Compound	Symmetry	System	Theory	Remark	Result
a-In-Zn-O (cation ratio In:Zn = 1:5)	-	O atom (neighbours Zn at 1.97 Å (which has 4 O), Zn at 2.03 Å (5 O), In at 2.21 Å (6 O), In at 2.22 Å (6 O); 3.74 Å from the defect) at an O vacancy (charge +2; the missing O was bonded to 3 In; nearest metals In at 2.1 Å, In at 2.3 Å, In at 2.9 Å, Zn at 2.9 Å and Zn at 3.1 Å)	r2SCAN with half a core hole	such values missed their lab check; a learned potential made the glass; includes a lasting rearrangement of the glass	ΔE$_{onset}$ (O K-edge XAS, relative to the same atom without the defect) 0.01 eV; defect-induced shift of the same atom's O K-edge absorption centroid 0.15 eV
a-ZrO$_2$-coated a-Al$_2$O$_3$	-	interstitial H (charge +1; 1.8 Å into the amorphous Al2O3 from the interface; nearest its centre are H at 0.0 Å, O at 1.0 Å and O at 1.6 Å) in a stack	PBEsol on HSE06 geometries	atoms' shifts narrowly missed their lab check; one small model of the interface	defect-induced initial-state O 1s CLS of a single atom at 3.4 Å from the centre of the defect 0.17 eV; defect-induced initial-state Al 2p CLS of a single atom at 3.5 Å from the centre of the defect 0.28 eV; defect-induced initial-state O 1s CLS of a single atom at 3.6 Å from the centre of the defect 0.05 eV
BiSbTe$_3$	P2/m	Ca-on-Bi substitution, an ordered alloy	r2SCAN+rVV10	-	Bader charge of the Ca atom in charge state -1 1.43 e
freestanding rutile-type TiO$_2$ (P42/mnm) nanosheet with (110) faces and a thickness of 6 cation layers	-	2×1 cell, bare, doped with 1 Ta for Ti and 1 N for O per 38 Å² cell, dopants in the second cation layer	PBEsol on r2SCAN+rVV10 geometries	the same calculation in r2SCAN+rVV10 missed its lab check	Ta dopant segregation energy from the center of the film (negative favors segregation) -0.114 eV per Ta
the reaction Ti(N(CH3)2)2Cl2* → Ti(CH3NCH2)(N(CH3)2)Cl2* + H* on Al-terminated Al3Ti(110) precovered with 2.9 CH3CH(CH2)CH3 per nm²	-	1.4 nm² cell	harmonic transition-state theory on RPBE//rev-vdW-DF2	the layer rearranges into a higher form than its reference, and a lower one may exist; the search may have missed a lower arrangement of the layer; may be too fast, as any rise to the separated fragments isn't counted	common logarithm of the reaction probability per surface collision from the gas phase at 300 °C, layer blocking not included -42.4
CH$_3$CH$_2$I(ads) → CH$_3$CHI(ads) + H(ads) on acetylacetonate-covered Ir(111) (3.1 ligands/nm²)	-	1.61 nm² cell, acac: acetylacetonate	RPBE//rev-vdW-DF2	the layer has a lower arrangement that the search missed; the layer rearranges into a higher form than its reference, and a lower one may exist; the search may have missed a lower arrangement of the layer; it binds differently on the clean surface; the clean surface's cell may differ in width	transition-state destabilisation relative to the clean surface, both energies referenced to the gas (positive = less stable) 2.68 eV
adsorbate-free Cu(100) surface	-	ordered monolayer of the alcohol C10H5F17O (R-OH → RO* + ½ H2, R = 1H,1H,2H,2H-perfluorodecyl), 2.25 molecules per nm², 1 per cell	optB88-vdW on rev-vdW-DF2 geometries	this kind of calculation missed its lab check; such changes were mostly too negative; noisy by about 0.05 eV	work function change upon coating -0.50 eV
ZnTe (F-43m) with N on 3.12% of the Te sites (5.6×10²⁰ cm⁻³)	-	periodic array of neutral dopants, at the undoped r2SCAN+rVV10 lattice, no spin-orbit coupling	LAK on r2SCAN geometries	not checked against measurements	hole Fermi energy (E$_v$ − E$_F$) with the acceptors replaced by host atoms and their holes compensated by jellium 0.161 eV
perovskite BaZrO3 with 1 N for O and 1 F for O in 8 formula units	-	lowest arrangement found, stress-free, space group Pmm2	DFT-PBEsol	not checked against measurements; its symmetry isn't settled	calculated band gap 2.84 eV
zircon-type ZrSiO$_4$	-	complex formed by a N-on-O substitution and a P-on-Si substitution, charge +1, spin 1/2, about Cs symmetry, nucleus: N with 1 P at 1.63 Å and 2 Zr at 2.26 to 2.33 Å, part of the defect and with the most spin	r2SCAN on HSE06 geometries	-	quadrupolar coupling constant C$_Q$ for nitrogen-14 5.23 MHz; ∫(ρ↑ − ρ↓) dV over the atom's Voronoi cell 0.813 electrons
β-Si$_3$N$_4$	P6$_3$/m	Ag interstitial, charge 0, spin 1/2, about C3h symmetry, nucleus: Si with 4 N at 1.73 to 1.74 Å, 6.05 Å from the atom with the most spin, mean of 6 alike	r2SCAN on HSE06 geometries	-	∫(ρ↑ − ρ↓) dV over the atom's Voronoi cell 0.001 electrons
4H-SiC	-	complex formed by a Be-on-Si substitution and a Ti-on-Si substitution, 4H polytype, charge 0, spin 1, on the hexagonal site of Si and the quasi-cubic site of Si, about Cs symmetry, nucleus: Ti with 4 C at 1.99 to 2.06 Å, part of the defect, 4.33 Å from the atom with the most spin	r2SCAN on HSE06 geometries	transition-metal guests' couplings missed their lab check; much of the isotropic part may be the PAW potential's error; the orbital term is left out, and may be large; in a test radical the isotropic part was over 25% off the all-electron value	⁴⁷Ti isotropic hyperfine coupling constant -4.73 MHz
H$_3$PO$_4$-assisted hydrolysis of the Si–O bond in the SiO$_2$ cluster model SiF$_3$-OSiF$_3$ in aqueous solution	-	3 further explicit waters, etchant at 1 mol/L, associative path	PBE0-D3(BJ)/SMD//B3LYP-D4	this method missed its lab check	effective activation Gibbs energy at 25 °C (maximum rise above the lowest preceding minimum, reactants included) 38.1 kJ mol⁻¹; log10 of the per-bond transition state theory rate in s⁻¹ at 25 °C in 1 M etchant 6.1
o-HfO$_2$	Pca2$_1$	complex formed by a C-on-O substitution and an O vacancy, charge +3, spin 1/2, on the O site with 3 Hf at a mean 2.10 Å and the O site with 4 Hf at a mean 2.18 Å, about C1 symmetry, nucleus: Hf with 6 O at 2.02 to 2.18 Å, 2.99 Å from the atom with the most spin	DFT-HSE06	the electron may be partly the host's own; the isotropic part lacks core polarization	isotropic hyperfine coupling constant of ¹⁷⁷Hf 11.8 MHz; axial part (A∥ − A$_{iso}$)/2 of the ¹⁷⁷Hf hyperfine tensor 2.58 MHz
silicon-doped GaP (F-43m) with a dopant concentration of 3.9×10²⁰ atoms/cm³ (1.56% of the gallium replaced)	-	periodic array of neutral dopants, at the undoped r2SCAN lattice, no spin-orbit coupling	TASK on r2SCAN geometries	not checked against measurements	free electrons per dopant 1
Zr$_2$Al$_2$O$_7$ (amorphous)	-	reaction Zr-O + NH3 → Zr-NH2 + H-O of one molecule with one Zr-O bond, mean over 3 typical bonds	r2SCAN+rVV10	barely checked against measurements; a learned potential made the glass; probably about 0.2 eV too low, to judge by coupled cluster on molecules; the search is unsure in glasses with a metal; at some sites the attacked bond doesn't fully break; at some sites it includes a lasting rearrangement of the glass	ΔE‡ (relative to the separated gas molecule and glass) 3.49 eV
reaction Co(CH2CHCH2)(CO)3(g) + 2 SiH3CH3(g) → CoSi2(s) + 5/2 C2H4(g) + 3 CO(g) + 7/2 H2(g)	-	-	RPBE//rev-vdW-DF2	this method missed its lab check, putting depositions too far uphill	ΔE$_{elec}$ of reaction 2.70 eV; free energy of reaction, ΔG$_r$, at 200 °C and a partial pressure of 1 bar for each gas -1.34 eV; free energy of reaction, ΔG$_r$, at 300 °C and a partial pressure of 1 bar for each gas -2.09 eV; free energy of reaction, ΔG$_r$, at 400 °C and a partial pressure of 1 bar for each gas -2.83 eV
HfO$_2$:(Al,H) in the polar Pca2₁ phase, 3.12% cation-site Al and 1.56% anion-site H	-	stress-free, one quasi-random Hf31AlO63H cell	r2SCAN+rVV10	not checked against measurements	a 5.229 Å; cell length b 5.004 Å; unit-cell edge c 5.026 Å
c-In$_2$O$_3$	-	complex formed by a N-on-O substitution and a Ti-on-In substitution, charge +3, spin 1/2, on the In site with 6 O at a mean 2.19 Å, about C1 symmetry, nucleus: O with 4 In at 2.09 to 2.30 Å, 3.24 Å from the atom with the most spin	DFT-HSE06	-	¹⁷O HFC principal value A$_{ii}$ (lowest in magnitude) -0.39 MHz; oxygen-17 hyperfine interaction tensor eigenvalue with the middle absolute value -0.50 MHz; ¹⁷O principal hyperfine coupling constant (largest in magnitude) -6.49 MHz; core-polarization contribution to the ¹⁷O isotropic hyperfine coupling constant 1.57 MHz
a-In-Zn-O (cation ratio In:Zn = 2:1)	-	O atom (bonded to 2 In and 2 Zn; to 1 In and 3 Zn without the defect; 3.99 Å from the defect) at interstitial H (charge +1; as a hydroxyl; nearest metals In at 2.6 Å, In at 2.6 Å, In at 2.9 Å, In at 3.4 Å and In at 3.5 Å)	DFT-r2SCAN	not checked against measurements; a learned potential made the glass; without the cell's charged background, about 0.2 eV higher per unit of positive charge; with the core hole its sign may differ	initial-state oxygen 1s core-electron binding energy minus its mean value in the film without defects -0.26 eV; defect-induced initial-state shift in the O 1s binding energy of the same atom 0.18 eV
solid Zr(C7H7)(C5H4Me) (C7H7 has SMILES C1=CC=C[CH-]C=C1)	-	molecular crystal, space group P21/c, 4 formula units per primitive cell	r2SCAN-D4//rev-vdW-DF2	the same calculation in rev-vdW-DF2 missed its lab check on differences between like compounds; melting and decomposition are ignored; this method overstates metal-organics' vapor pressures, on average over tenfold; a very soft mode may overstate the entropy and pressure	log10 vapour pressure (Pa) at 25 °C 0.4; log10 vapour pressure (Pa) at 50 °C 1.5; log10 vapour pressure (Pa) at 100 °C 3.4; log10 vapour pressure (Pa) at 150 °C 4.9
the aqueous conversion of [Ni(NH3)4(H2O)2]³⁺ (octahedral, doublet) to [Ni(NH3)4(H2O)2]³⁺ (octahedral, quartet)	-	-	PBE0-D3(BJ)/SMD//B3LYP-D4 with no outer waters	not checked against measurements	standard-state Gibbs free energy change (25 °C) 111.8 kJ mol⁻¹
a-Ga-Zn-O (cation ratio Ga:Zn = 5:1)	-	Ga atom (bonded to 5 O; 3.56 Å from the defect) at interstitial H (charge +1; as a hydroxyl; nearest metals Ga at 2.3 Å, Ga at 2.8 Å, Ga at 2.9 Å, Zn at 2.9 Å and Ga at 3.1 Å)	LAK on r2SCAN geometries	such values missed their lab check; a learned potential made the glass	⁷¹Ga C_Q 25.2 MHz
the reaction SiHBr2* → SiHBr* + Br* on Si-terminated HfSi(210) (axes b < c < a)	-	-	rev-vdW-DF2	this method missed its lab check	barrier height from the adsorbed reactant to the transition state 0.07 eV